Simulation summary

Within DFT (PBEsol), Na3H2F (space group Immm) (external pressure of 1.5 GPa) is found to have a theoretical electronic band gap of 3.6 eV.
Within hybrid DFT (HSE06), Sn2CrMoS8 (space group P3m1) (remark: not the ground state) is found to have a theoretical electronic band gap of 0.0 eV.